Computed values

formula & space group & case & theory & remark & result \\
\hline
adsorbate-free β-Si₃N₄(0001) surface & - & band of the N-C stretch of CH2 bonded to C and N (mixed with the N-C stretch of CH3 bonded to N; the highest in wavenumber of 4 such; one mode per cell) at the reacting site after the step Hf(NEtMe)4 → Hf(NEtMe)3* + NEtMe*, 1.5 nm² surface cell & r²SCAN+rVV10 & such values missed their lab check in r2SCAN+rVV10; the product may have lower forms & harmonic wavenumber 1193 cm-1; harmonic wavenumber with D in place of H 1181 cm-1 \\
dissociation of adsorbed O₃ into adsorbed O₂ and O on CH₂CHCH₂-precovered Ir(211) (1.8 CH₂CHCH₂ per nm²) & - & supercell area of 1.09 nm² & harmonic transition-state theory on r²SCAN+rVV10//rev-vdW-DF2 & the same calculation in rev-vdW-DF2 missed its lab check on clean surfaces' barriers; no saddle, as the path falls straight to the products & log10 of the backward rate constant in s⁻¹ (300 °C, per site at unit coverages) -12.2; log10 of the reaction probability per collision from the gas (300 °C, if the layer doesn't block it) 0.0 \\
HfO₂(-111) (monoclinic, hydroxylated, terminal OH 2.3/nm², bridging OH 2.3/nm²) & - & band of the twist of CH2 bonded to C and Si (mixed with the rock of CH3 bonded to C; the higher in wavenumber of 2 such; one mode per cell) at the reacting site after the step O-H* + Si(nPr)Cl3 → O-Si(nPr)Cl2* + HCl, 1.3 nm² surface cell & r²SCAN+rVV10 & the product may have lower forms & share of the named motion in the band 35 % \\
oxygen vacancy (V_O) close to the interface of indium-terminated InP(001) with Al₂O₃ & - & 0.1 Å into the amorphous Al2O3 from interface 1, the upper cation-terminated (001) face of InP against Al2O3, total charge 0, reaction: the O vacancy + H2 → 2 H on its cations & RPBE + transition-state theory with a kT/h prefactor & one path at one site in one model; not checked against measurements & log10 of the zero-point-corrected forward rate per second (at 125 °C) 2.1; log10 of the zero-point-corrected forward rate per second (at 400 °C) 6.8 \\
non-crystalline In–Ga–Zn oxide with [In]:[Ga]:[Zn] = 4:1:1 & - & O atom (bonded to 4 In at 2.11 to 2.53 Å), quenched sample no. 7, free of defects & LAK on r²SCAN geometries & such values missed their lab check; a learned potential made the glass & quadrupole coupling C_Q of ¹⁷O 2.57 MHz \\
Si on B's site beside an adatom of H in free-standing monolayer h-BN & - & - & r²SCAN+rVV10 & the carrier is lower when delocalised; such values missed their lab check & transition level above valence band (+1/0) -1.68 eV; transition level relative to the vacuum level (+1/0) -7.72 eV \\
polar orthorhombic (Pca21) HfO2 with Y on 12.5% of the cation sites and compensating vacancies on 3.12% of the O sites & - & (001) film at 0% biaxial strain, one quasi-random Hf28Y4O62 cell, uniform polarization reversal through the tetragonal structure & r²SCAN+rVV10 & the tetragonal structure is distorted & mean travel of the anions relative to the cations 0.412 Å; effective charge of an anion over its travel -1.98 e \\
the reaction SiI* + H* → HI* + Si* on Si-terminated TaSi2(10-12) precovered with 7.9 Si per nm² & - & 1.53 nm² cell & r²SCAN+rVV10//rev-vdW-DF2 & the same calculation in rev-vdW-DF2 missed its lab check on clean surfaces' barriers; the surface itself rearranges & activation barrier from the separately adsorbed reactants 1.36 eV \\
HfSe₂/Ga₂Se₃ heterobilayer with polar α-In₂Se₃-type Ga₂Se₃ & - & (1×1)/(1×1) heterostructure, polar layer lattice-matched by strain and polarized away from the HfSe₂ on its six-coordinate side & rev-vdW-DF2 & not checked against measurements & electrostatic potential step (vacuum above minus below) -1.113 V \\
second transition state in the aqueous cleavage of the Ge-Ge bond of Ge(GeH3)3-GeH3 (a cluster model of germanium) by F⁻ with NH4⁺ & - & 3 further explicit waters, etchant at 1 mol/L, its parts already together, direct path with no adduct; at this point: H transfer & B3LYP-D4/C-PCM & - & Ge-Ge distance (bond to the leaving group) 3.878 Å; magnitude of the imaginary frequency 1458 cm-1 \\
gas-phase protolysis Ti(N(CH3)2)2Cl2 + CH3OH → Ti(N(CH3)2)(CH3O)Cl2 + HN(CH3)2 & - & - & PBE0-D3(BJ)//ωB97X-D3(BJ) & the same calculation in ωB97M-V missed its lab check on transition metals' reaction enthalpies & reaction enthalpy at 298 K -53.5 kJ/mol \\
β-Ga2O3 & C2/m & K on Ga's site, octahedral Ga site, charge -2, no free-carrier scattering, 1e20 defects/cm³, averaged over directions & PBEsol (partly with r²SCAN force constants) + T-matrix and Boltzmann transport & the same calculation in r2SCAN missed its lab check on dopants that give free carriers; the defect's scattering is probably a little low & lattice thermal conductivity at 200 K 19.4 W/(m K); lattice thermal conductivity at 400 K 10.1 W/(m K); lattice thermal conductivity at 600 K 6.92 W/(m K) \\
amorphous HfO2 on amorphous InGaZnO4 & - & In atom (bonded to 4 O at 2.03 to 2.12 Å; 4.8 Å from the defect's centre; 5.6 Å into the amorphous InGaZnO4 from the other interface) at an O vacancy with added 2 H (charge +4; 5.5 Å into the amorphous InGaZnO4 from the interface) in a stack & HSE06 ΔSCF & atoms' shifts narrowly missed their lab check; one small model of the interface; includes a wider rearrangement of the stack; atoms move off their sites; the passivant doesn't stay bonded at the defect & core-level In 3d binding-energy shift (relative to the same atom without the defect) 0.96 eV \\
fully OH-terminated Si(111) surface & - & recoil ejection of Si from the surface, θ = 0° kick along the outward normal to Si, anchored by 4 Si-Si bonds, 2.92 Å below the highest atom, 1.15 nm² cell, 0 K & RPBE on r²SCAN geometries & the same calculation in r2SCAN missed its lab check on differences between elements' cohesive energies & frozen-atom removal energy (to take neutral Si far away with every atom frozen) 8.09 eV \\
zinc blende SiGe & - & Ge vacancy adjacent to a P-on-Si substitution, chemically ordered alloy, total spin moment of 0 μ_B in the -1 charge state and 1 μ_B in the -2 charge state & HISS & the same atoms are lower as another defect; a lower electronic state was found; such values missed their lab check & emission width at 0 K (hole capture at charge -2) 0.13 eV \\
reaction Al(MeCp)I2* → AlI2* + (MeCp)* on Al-terminated D023-ZrAl3(110) & - & - & harmonic transition-state theory on r²SCAN+rVV10//rev-vdW-DF2 & the same calculation in rev-vdW-DF2 missed its lab check on barriers & log10 of the forward rate constant in s⁻¹ (200 °C) 10.8; log10 of the forward rate constant in s⁻¹ (300 °C) 11.2; log10 of the forward rate constant in s⁻¹ (400 °C) 11.4; log10 of the backward rate constant in s⁻¹ (300 °C, per site at unit coverages) 9.1; log10 of the reaction probability per collision from the gas (300 °C) 0.0 \\
zinc-blende AlP & F-43m & Re on Al's site, in the growth that favours it most, with chemical potentials relative to the elements of -0.13 eV for Re and -0.83 eV for Al & r²SCAN with HSE06 band edges & not checked against measurements & formation energy with Fermi level at valence band top (charge +3) 1.83 eV; formation energy with Fermi level at valence band top (charge +2) 1.21 eV; formation energy with Fermi level at valence band top (charge +1) 1.69 eV; formation energy with Fermi level at valence band top (charge 0) 2.72 eV; formation energy with Fermi level at valence band top (charge -1) 5.04 eV; formation energy with Fermi level at valence band top (charge -2) 7.99 eV \\
clean GaAs(001)-c(4×4)β & - & neutral S atom on As's site, 1.28 nm² cell & r²SCAN+rVV10 & includes a rearrangement of the surface & mean length of the S atom's bonds to the host (in the second atomic layer (a fourfold site next to two anions)) 2.38 Å; mean length of the S atom's bonds to the host (in the second atomic layer (a threefold site next to one anion)) 2.28 Å \\
Si–O bond hydrolysis of Si(OH)₃-OH in water & - & etchant at 1 mol/L, no additional explicit waters, associative path & r²SCAN-D4/SMD//B3LYP-D4 & this method missed its lab check & Gibbs energy barrier at 25 °C (largest rise from the reactants or any minimum reached first) 130.5 kJ/mol; log10 of the Eyring rate per bond in s⁻¹ (25 °C, in pure water) -10.1 \\
bilayer of GaSe-type GaInS2 (S-In-Ga-S from the bottom) on PtSe2 in AbC BaaB stacking & - & sites labeled bottom to top, uppercase for anions and lowercase for cations, strained to the same lattice parameter & HSE06 on r²SCAN+rVV10 geometries & not checked against measurements & calculated band gap 1.96 eV \\
zinc blende GaAs & - & interstitial W atom, charge +1, spin 1/2, about C3v symmetry, nucleus: As with 4 Ga at 2.48 to 2.59 Å and 1 W at 2.78 Å, 2.78 Å from the atom with the most spin, mean of 3 alike & HSE06 & the isotropic part lacks core polarization; in a test radical the isotropic part was over 25% off the all-electron value & isotropic ⁷⁵As hyperfine coupling a 4.76 MHz; axial ⁷⁵As hyperfine coupling b (A∥ = a + 2b) 20.8 MHz \\
tetragonal SrTiO3 & I4/mcm & Ni on Ti's site, charge -2, spin 1, about C4h symmetry & DD-PBE0 on HSE06 geometries & some of the distortion may be the host's own & net spin on all the Ni atoms 1.70 electrons; net spin on all the O atoms 0.24 electrons; net spin on all the Sr atoms -0.01 electrons; net spin on all the Ti atoms 0.07 electrons \\
single Ag adatom at a type-A step edge (square microfacet) of Ti(0001) & - & - & transition-state theory on RPBE with PBEsol's prefactor & the same calculation in r2SCAN+rVV10 missed its lab check on barriers & rate per path of hopping along the step's foot (25 °C) 2.2e+09 s⁻¹; rate per path of hopping along the step's foot (100 °C) 8.5e+09 s⁻¹; rate per path of hopping along the step's foot (250 °C) 4e+10 s⁻¹; rate per path of hopping along the step's foot (400 °C) 9.6e+10 s⁻¹ \\
ligand redistribution Ni(CH₃)Cl(g) + Al(CH₃)₃(g) → Ni(CH₃)₂(g) + Al(CH₃)₂Cl(g) & - & - & ωB97X-D3(BJ) & - & Al-Cl distance (new bond in the second product) 2.11 Å; Al-Cl Mayer bond order (new bond in the second product) 1.14; Hirshfeld charge on the Al in the second product 0.58 e \\